Task: estimate the one-shot HSE06 on r²SCAN+rVV10 orbitals and geometries result for an m-HfO2 (001) slab in vacuum (P21/c, 6 cation layers) (2×1 cell, bare, doped with 2 La for Hf and 1 O vacancy per 53 Å² cell, dopants in the second cation layer) (remark: the same calculation in r2SCAN+rVV10 missed its lab check; the doped film is only metastable with the dopants in the middle).
Answer: segregation energy from the film's middle (negative if favorable) -0.388 eV per La

Task: estimate the LDA on r²SCAN+rVV10 geometries result for a polar o-phase (Pca21) Hf0.5Zr0.5O2 (001) film with 6 layers of metal ions and vacuum on both sides (polar axis c, Hf and Zr in alternate planes, 1×2 cell, with 2 × (OH⁻ added on the positive face and H⁺ added on the negative face), doped with 1 La for Hf and 1 interstitial H per 53 Å² cell, dopants in the outermost cation layer at the polarization's negative face) (remark: the same calculation in r2SCAN+rVV10 missed its lab check; includes a lasting rearrangement of the host with the dopants in the middle).
Answer: segregation energy from the film's middle (negative if favorable) -1.929 eV per La